DFT results

With HSE06 hybrid DFT, we obtain for tetragonal intermetallic HfRhPtZn (I-4m2, no. 119) a bulk modulus of 197 GPa. With r2SCAN meta-GGA, we obtain for tetragonal barium gold gallium germanide BaAu2GaGe (I-4m2, no. 119) (-2.25% biaxial (110) strain at constant perpendicular cell length) (remark: without LO-TO splitting) a highest zone-center phonon of 183 cm⁻¹. Calculations on Ca2MgNSb (P4/mmm) with optPBE-vdW yield a lowest optical phonon at the zone centre (negative if imaginary) of 75.97 cm⁻¹. Calculations on cubic intermetallic TaRhAgCu (F-43m, no. 216) with r2SCAN meta-GGA yield a formation energy of 0.1 eV per atom. Calculations on trigonal gallium aluminum phosphide GaAl7P8 (P3m1, no. 156) with DFT-LDA yield a calculated smallest direct gap of 1.829 eV. Calculations on trigonal Al1 As3 Ga3 P1 (P3m1, no. 156) (+1% biaxial strain parallel to (0001)) with HSE06 hybrid DFT yield a strain normal to the (0001) plane of -0.374 %. Calculations on MgZn4Se4Te (Imm2) with r2SCAN meta-GGA yield a hole mass (harmonic mean over directions) of 0.645 m_e. Calculations on tetragonal intermetallic Pd2AlGa (P4/mmm, no. 123) with DFT-LDA yield a volume of 14 Å³ per atom.